{"formula": "triclinic In₃Ga₃Se₂STe₃", "sg": "P1, triclinic", "xc": "DFT-r2SCAN", "remark": "doubtful: it includes the strain energy of another functional's geometry", "InGaSeTe–InGaSTe mixing energy (Cm endmembers as reference) [meV atom⁻¹]": -0.013}